Simulation summary

AlZr2Sc (No. 119) / M06-SX / theoretical band gap 0.00 eV
Ba2SbH (No. 129) / DFT-HSE06 / theoretical band gap 1.17 eV
Al3P2As (No. 44), biaxial ε∥ = -0.8%, (001) plane / DFT-HSE06 / theoretical band gap 2.09 eV
GaIr3Sc2 (No. 166) / HISS / theoretical band gap 0.00 eV
BiInLi2Te4 (No. 10) / DFT-PBEsol / theoretical band gap 0.00 eV
AuCuK2O4 (No. 38), at the lattice parameters of Rb2CuAuO4 / DFT-HSE06 / theoretical band gap 2.32 eV
AgAu3Zr2 (No. 99) / DFT-HSE06 / theoretical band gap 0.00 eV
RuMoVTa (No. 99), (100) biaxial strain, ε∥ = +1.5%, ε⊥ = 0 / DFT-HSE06 / theoretical band gap 0.00 eV
SnO2 (tin dioxide) (No. 4) / DFT-r2SCAN / theoretical band gap 2.75 eV [experiment: SnO2 (P42/mnm): band gap = 3.5 eV (approximate)]
AlGaS3 (No. 9), under uniaxial strain of +1.5% in the [001] direction / SOGGA11-X / theoretical band gap 5.24 eV
V2MgO2F8 (No. 12) / DFT (LDA) / theoretical band gap 3.13 eV
YSi2 (P6/mmm) / TPSS / theoretical band gap 0.00 eV [experiment: YSi2 (phase not stated): band gap = 0 eV (metallic, no gap)]
BiLaO2I2 (No. 99) / DFT (LDA) / theoretical band gap 1.41 eV
beta-Ge3N4 (P63/m), -1% biaxial strain in the (10-10) plane / GW (G₀W₀@r²SCAN) / theoretical band gap 4.20 eV
ScCeSi (No. 139), biaxial ε∥ = -2%, (001) plane / DFT-PBEsol / theoretical band gap 0.00 eV
AgAuScY (No. 216) / DFT-HSE06 / theoretical band gap 0.00 eV
GaCdAsSe (No. 160) / DD-RSH-CAM / theoretical band gap 1.09 eV
AlGa3As2Sb2 (No. 156) / r²SCAN0 / theoretical band gap 1.03 eV
GaScN2 (No. 31) / r²SCAN+SOC / theoretical band gap 2.99 eV
LaBaTe2 (No. 166), biaxial ε∥ = +2%, (0001) plane / DFT-HSE06 / theoretical band gap 0.00 eV
Al3Zn2Y (No. 191) / HSEsol / theoretical band gap 0.00 eV
Li2Ca2Br5Cl (P1) / DFT-HSE06 / theoretical band gap 5.99 eV
SiSe2 (P6322) / DFT-r2SCAN / theoretical band gap 0.55 eV [experiment: SiSe2 (phase not stated): band gap = 2.4 eV]
Rb2TiCl6 (P-3m1), on the lattice of Cs2TiCl6 / DFT-HSE06 / theoretical band gap 3.50 eV